DFT results

Calculations on thermal (plasma-free) ALD of Mo on Mo(110), MoF6 + H2 chemistry (doses: 10 Pa for 2 s then 100 Pa for 10 s, with 5 s purges) with a mean-field microkinetic model on rev-vdW-DF2 (worse than guessing on published processes) (remark: this model missed its lab check; no growth of Mo; that may be false, as this functional puts deposition too far uphill) yield a net Mo growth per cycle (100 °C) of 0.00 atoms/nm² and a net Mo growth per cycle (200 °C) of 0.00 atoms/nm².